Computed values

[r2SCAN meta-GGA] a-In-Ga-O (cation ratio In:Ga = 1:5), In atom (bonded to 5 O; 2.59 Å from the defect) at interstitial H (charge -1; as a hydroxyl; nearest metals Ga at 2.4 Å, Ga at 2.5 Å, In at 2.6 Å, Ga at 3.0 Å and Ga at 3.1 Å) (remark: not checked against measurements; a learned potential made the glass; metals trap two of the electrons, and in HSE06 such forms are almost never as stable as charge +1; without the cell's charged background, about 0.2 eV higher per unit of positive charge; with the core hole its sign may differ): In 1s binding energy shift in the initial-state approximation, relative to the In mean in the pristine film = 0.30 eV, In 1s binding energy shift without final-state effects, relative to the same atom in the absence of the defect = -0.21 eV
[r2SCAN on r2SCAN+rVV10 geometries] clean m-HfO2(001), reacted AlEt3 (split into C4H10Al (on Hf and O) and C2H5 (on Hf)), surface coverage 0.95 nm⁻² (remark: the surface is metastable, as it has a lower form; other products may be lower): vacuum level (VL) shift due to the adsorbate, referenced to the adsorbate-free surface = -0.23 eV
[HSE06 on r2SCAN geometries] amorphous In-Ga-Zn oxide (In:Ga:Zn = 1:1:4), O atom (neighbours Zn at 1.95 Å (which has 4 O), Zn at 1.95 Å (4 O), Zn at 1.98 Å (3 O), Zn at 2.03 Å (4 O); 2.63 Å from the defect) at an O vacancy (charge +1; the missing O was bonded to 4 Zn; nearest metals Zn at 1.8 Å, Zn at 2.1 Å, Zn at 3.1 Å, Zn at 3.2 Å and In at 3.4 Å) (remark: a learned potential made the glass; it may ionize in a larger cell; this form is never the stable one in HSE06): spin-up minus spin-down s-electron count in the atomic PAW sphere = 0.009 electrons, atomic p spin population (PAW sphere) = 0.050 electrons
[r2SCAN with semicore states] amorphous indium gallium zinc oxide with an atomic ratio of In:Ga:Zn = 10:1:1, In atom (bonded to 5 O at 2.09 to 2.20 Å), non-defective cell, melt-quench realization 6 (remark: such values missed their lab check, which had only other elements; a learned potential made the glass): nuclear quadrupole interaction constant C_Q(¹¹⁵In) = 303 MHz
[r2SCAN on HSE06 geometries] cubic yttrium(III) oxide [Ia-3], yttrium–oxygen divacancy (VY–VO), charge 0, spin 1/2, on the Y site with 6 O at a mean 2.28 Å, about C1 symmetry, nucleus: Y with 6 O at 2.21 to 2.36 Å, 2.34 Å from the atom with the most spin (remark: this charge is never the stable one): atomic spin population (Voronoi partitioning) = -0.009 electrons
[optB86b-vdW on r2SCAN geometries] trinickel silicide [Pm-3m], aluminum incorporated on the nickel sublattice (AlNi), element-rich limits at μi = μi(pure element) or where a vacancy formation energy reaches zero, other compounds neglected (remark: not checked against measurements): Al impurity formation energy in the Ni-rich limit, referenced to bulk Al = -0.45 eV, Al impurity formation energy in the Si-rich limit, referenced to bulk Al = -1.05 eV
[transition-state theory with Eckart tunneling on ωB97M-V//ωB97X-D3(BJ)] the gas-phase protolysis Ru(dmpd)2 + HI → Ru(dmpd)I + Hdmpd, Hdmpd: 2,4-dimethyl-1,3-pentadiene, dmpd: 2,4-dimethylpentadienyl (remark: this method missed its lab check on rates): common logarithm of the high-pressure limiting rate coefficient in cm³ molecule⁻¹ s⁻¹ at 100 °C = -15.7, common logarithm of the high-pressure limiting rate coefficient in cm³ molecule⁻¹ s⁻¹ at 200 °C = -15.3, common logarithm of the high-pressure limiting rate coefficient in cm³ molecule⁻¹ s⁻¹ at 300 °C = -15.1, common logarithm of the high-pressure limiting rate coefficient in cm³ molecule⁻¹ s⁻¹ at 400 °C = -14.9
[RPBE on rescaled r2SCAN geometries] moly disilicide [I4/mmm], V_Mo–H complex, H adjacent to 1 Si (remark: not checked against measurements): binding energy of interstitial hydrogen to the vacancy excluding ZPE (positive for attraction) = 0.59 eV, H–vacancy binding energy (relative to interstitial H, positive for attraction, with r2SCAN ZPE correction) = 0.63 eV
[HSE06 ΔSCF on r2SCAN geometries] corundum (aluminium oxide), complex of hafnium incorporated on the aluminum sublattice and fluorine incorporated on the oxygen sublattice (HfAl–FO), charge 0, atom: F with 2 Al at 1.82 to 1.86 Å, 1 Hf at 2.17 Å and 1 O at 2.31 Å, part of the defect (remark: such values missed their lab check, which had only other elements): ΔEB(F 1s) relative to F_O (q = +1) = -1.27 eV
[r2SCAN meta-GGA] nickel monoaluminide [Pm-3m], uniaxial tension along [100] superimposed on a constant hydrostatic tensile stress of 2 GPa, other stress components relaxed, stress and strain relative to the hydrostatic state: volume strain εV in tension at ε = 15% = 2.7 %, volume strain εV in tension at ε = 17.5% = 3.2 %, volume strain εV in tension at ε = 20% = 3.6 %, volume strain εV in tension at ε = 22.5% = 4.1 %, volume strain εV in tension at ε = 25% = 4.7 %, volume strain εV in tension at ε = 27.5% = 5.5 %
[RPBE//rev-vdW-DF2] SiHCl3* → SiHCl2* + Cl* on a CoSi(100) slab (Co/Si-terminated) with a preadsorbed Cl coverage of 8.5 nm⁻², in-plane cell area 1.17 nm² (remark: the saddle has no imaginary mode on a rigid slab; the layer rearranges into a higher form than its reference, and a lower one may exist; it binds differently on the clean surface): change in apparent activation energy relative to the clean surface, both measured from the gas phase = 4.46 eV
[BEEF-vdW on rev-vdW-DF2 geometries] uncoated wurtzite-phase ZnO (10-10), ordered monolayer of the sulfonic acid C8H18O3S (R-SO3H → RSO3* + H*, R = octyl, H* on a surface anion), molecular coverage 2.98 nm⁻², 1 per periodic cell (remark: not checked against measurements): grafting energy per molecule from the vapour onto the ungrafted surface (favourable when negative) = -3.14 eV
[RPBE//rev-vdW-DF2] CH3C(CH2)NCCHN(ads) → CH3C(CH)NCCHN(ads) + H(ads) on CoSi2(110) with mixed Co/Si termination: energy barrier for the surface reaction from the adsorbed initial state = 0.36 eV
[harmonic transition-state theory on optB88-vdW//rev-vdW-DF2] H transfer to the surface (Ta(CH3)3Cl2* → Ta(CH2)(CH3)2Cl2* + H*) on the Al-terminated Al3Ta(110) slab with a preadsorbed Cl layer of 7.2 atoms nm⁻², in-plane cell area 1.4 nm² (remark: the same calculation in rev-vdW-DF2 missed its lab check on clean surfaces' barriers; the layer has a lower arrangement that the search missed; the surface itself rearranges; counts from the reactant's rearranged layer; may include a further rebuilding of the surface; a lower path may have been missed; may be too fast, as any rise to the separated fragments isn't counted): log10 of the reactive sticking coefficient at 300 °C, neglecting site blocking by the layer = -10.4
[ωB97M-V/SMD//B3LYP-D4] second intermediate in the aqueous cleavage of the Si-Si bond of SiH(OH)-Si on an edge of a ten-atom cage cut from silicon and capped with H, as on a (100) face (a cluster model of silicon) by HF2⁻ with NH4⁺, 3 further explicit waters, etchant at 1 mol/L, its parts already together, associative path; at this point: with the bond broken and a new group on the center: intrinsic atomic orbital partial charge on the central silicon atom = 1.29 e, q_IAO(leaving Si) = -0.38 e, Wiberg bond index of the newly formed Si–F bond = 0.61
[harmonic transition-state theory on rev-vdW-DF2] O2* dissociation to 2 O* on Cp/Ir(111) at 1.9 Cp/nm², in-plane cell area 1.61 nm² (remark: this method missed its lab check on clean surfaces' barriers; an adsorbed state may be short-lived; the layer has a lower arrangement that the search missed): log10 of the rate constant of the forward reaction in s⁻¹ at 200 °C = 12.5, log10 of the rate constant of the forward reaction in s⁻¹ at 300 °C = 12.6, log10 of the rate constant of the forward reaction in s⁻¹ at 400 °C = 12.7